* Si2ON2 [Cmc21], Ru on Si's site: DFT-r2SCAN Bader charge of the Ru atom in charge state +1 1.67 e, Bader charge of the Ru atom in charge state 0 1.48 e, Bader charge of the Ru atom in charge state -1 1.26 e, Bader charge of the Ru atom in charge state -3 0.45 e, Bader charge of the Ru atom in charge state -4 0.19 e
* B-Ta2O5, Ta-site Ru: DFT-r2SCAN Bader charge of the Ru atom in charge state +3 2.52 e, Bader charge of the Ru atom in charge state +2 2.42 e, Bader charge of the Ru atom in charge state +1 2.32 e, Bader charge of the Ru atom in charge state 0 2.21 e, Bader charge of the Ru atom in charge state -1 1.97 e, Bader charge of the Ru atom in charge state -2 1.71 e
* Ru(0001) slab with an adatom, added Ru atom (originally bonded to 3 Ru) carrying 2 Cl and 3 CO, 1.57 nm² supercell: r²SCAN+rVV10 (remark: a ligand lies nearer to the terrace than to the adatom; a state may be metastable; its electronic state is in doubt) Bader charge on Ru 0.66 e, total net charge on the ligands (Bader) -1.91 e, outward displacement of the Ru atom 0.46 Å, shortest Ru–surface bond length 2.63 Å, residual coordination number of the Ru atom to the surface 3
* ZrO2 [P42/nmc], Ru on Zr's site: DFT-r2SCAN (remark: this charge state isn't settled) Bader charge of the Ru atom in charge state 0 1.90 e
* rhombohedral YOF [No. 166], Y-site Ru: DFT-r2SCAN Bader charge of the Ru atom in charge state +3 2.29 e, Bader charge of the Ru atom in charge state +2 2.05 e, Bader charge of the Ru atom in charge state +1 1.77 e, Bader charge of the Ru atom in charge state 0 1.50 e, Bader charge of the Ru atom in charge state -1 1.05 e, Bader charge of the Ru atom in charge state -2 0.62 e
* HfO2 [No. 29], Hf-site Ru: DFT-r2SCAN Bader charge of the Ru atom in charge state -2 1.15 e, Bader charge of the Ru atom in charge state -4 0.38 e